Calculations on Cs$_{2}$Zn$_{3}$GeSb$_{4}$ (Ibam, No. 72) with DFT (r2SCAN) yield a theoretical density of 5.34 g/cm3, an E$_{hull}$ (compound itself excluded from the hull) of 25 meV per atom, an energy of cohesion of 2.30 eV per atom and a DOS(E$_{F}$) of 0.27 per eV per atom.

With DFT (r2SCAN), we obtain for BaTm2Te4 (Pnma) a theoretical density of 6.70 g/cm3 and an E$_{hull}$ (compound itself excluded from the hull) of -34 meV per atom.

With DFT (r2SCAN), we obtain for Ti$_{3}$RhN (Cmcm, No. 63) a theoretical density of 6.47 g/cm3, an E$_{hull}$ (compound itself excluded from the hull) of -7 meV per atom, an energy of cohesion of 6.05 eV per atom and a DOS(E$_{F}$) of 0.40 per eV per atom.

Calculations on ordered LaTe$_{0.75}$S$_{0.25}$ (R$\bar{3}$m, No. 166) with DFT (r2SCAN) yield a theoretical density of 6.31 g/cm3, an E$_{hull}$ (compound itself excluded from the hull) of 17 meV per atom, an energy of cohesion of 5.15 eV per atom and a DOS(E$_{F}$) of 0.55 per eV per atom.

Calculations on Sr$_{2}$Ga$_{2}$O$_{5}$ (Pbca, No. 61) with DFT (r2SCAN) yield a theoretical density of 5.08 g/cm3, an E$_{hull}$ (compound itself excluded from the hull) of -1 meV per atom and an energy of cohesion of 5.20 eV per atom.

With DFT (r2SCAN), we obtain for Ba3PdZn2 (C2/m) a theoretical density of 5.13 g/cm3, an E$_{hull}$ (compound itself excluded from the hull) of 33 meV per atom, an energy of cohesion of 2.53 eV per atom and a DOS(E$_{F}$) of 0.79 per eV per atom.

With DFT (r2SCAN), we obtain for Fe$_{3}$SnGe (R$\bar{3}$m, No. 166) a theoretical density of 7.79 g/cm3, an E$_{hull}$ (compound itself excluded from the hull) of 66 meV per atom, an energy of cohesion of 4.22 eV per atom and a DOS(E$_{F}$) of 0.62 per eV per atom.

Calculations on YPtGa (Pnma) with DFT (r2SCAN) yield a theoretical density of 10.07 g/cm3, an E$_{hull}$ (compound itself excluded from the hull) of -74 meV per atom, an energy of cohesion of 5.42 eV per atom and a DOS(E$_{F}$) of 0.52 per eV per atom.

With r2SCANh, we obtain for Ag24VSb7S32 (Cm) a theoretical density of 4.89 g/cm3 and an E$_{hull}$ (compound itself excluded from the hull) of 2 meV per atom.

With r2SCAN+rVV10, we obtain for orthorhombic ZnSiN$_{2}$ a theoretical density of 4.94 g/cm3, an E$_{hull}$ (compound itself excluded from the hull) of -212 meV per atom and an energy of cohesion of 5.05 eV per atom.

Calculations on V$_{64}$NiAl$_{31}$C$_{32}$ (P$\bar{6}$m2, No. 187) with DFT-PBEsol yield a theoretical density of 5.05 g/cm3, an E$_{hull}$ (compound itself excluded from the hull) of 7 meV per atom and a DOS(E$_{F}$) of 0.60 per eV per atom.

Calculations on CaAg2Zn3 (P6/mmm) with DFT-PBEsol yield a theoretical density of 6.96 g/cm3, an E$_{hull}$ (compound itself excluded from the hull) of -6 meV per atom and a DOS(E$_{F}$) of 0.42 per eV per atom.

In experiments on CrSi (P213), the density is 5.43 g/cm³ (pycnometry). With DFT (r2SCAN), we obtain for B20 CrSi a theoretical density of 5.39 g/cm3, an E$_{hull}$ (compound itself excluded from the hull) of 69 meV per atom, an energy of cohesion of 4.24 eV per atom and a DOS(E$_{F}$) of 0.39 per eV per atom.

With DFT (r2SCAN), we obtain for Mn$_{3}$WO$_{6}$ (R$\bar{3}$, No. 148) a theoretical density of 6.31 g/cm3, an E$_{hull}$ (compound itself excluded from the hull) of 29 meV per atom and an energy of cohesion of 5.59 eV per atom.

Calculations on BiGe$_{3}$Te$_{6}$ (P$\bar{1}$, No. 2) with r2SCAN+rVV10 yield a theoretical density of 6.04 g/cm3, an E$_{hull}$ (compound itself excluded from the hull) of 63 meV per atom, an energy of cohesion of 3.03 eV per atom and a DOS(E$_{F}$) of 0.02 per eV per atom.

Calculations on La$_{2}$Ni$_{4}$GeP$_{3}$ (P4mm, No. 99) with DFT (r2SCAN) yield a theoretical density of 7.07 g/cm3, an E$_{hull}$ (compound itself excluded from the hull) of 35 meV per atom, an energy of cohesion of 5.02 eV per atom and a DOS(E$_{F}$) of 0.46 per eV per atom.